rev-vdW-DF2//r²SCAN+rVV10 run on hydroxylated α-Al₂O₃(0001) with 15.3 bridging OH per nm², reaction O-H* + (O)2Zr(C5H5)(NMe2)* → (O)3Zr(C5H5)* + HNMe2 (later ligand exchange; following O-H* + ZrCp(NMe2)3 → O-Zr(C5H5)(NMe2)2* + HNMe2 and then O-H* + O-Zr(C5H5)(NMe2)2* → (O)2Zr(C5H5)(NMe2)* + HNMe2; the grafted Zr is bonded to three O of the surface), computational cell spanning 1.37 nm^2 (remark: r2SCAN+rVV10 missed its lab check on barriers; a higher saddle may lie on the way; the proton has already passed before the step; the saddle may be that of another motion; the starting fragment isn't quite the equation's) finished: activation barrier = 0.76 eV, reverse barrier (from the adsorbed products) = 0.09 eV, overall barrier (largest rise from any state to a later one, desorption included) = 1.05 eV
r2SCAN meta-GGA run on a-In–Ga–Zn–O with cation ratio In:Ga:Zn = 1:3:2, O atom (bonded to 1 Ga and 2 Zn at 1.80 to 1.97 Å), quenched sample no. 8, free of defects (remark: such values missed their lab check; a learned potential made the glass) finished: quadrupole coupling C_Q of ¹⁷O = 4.92 MHz, field-gradient asymmetry η = 0.20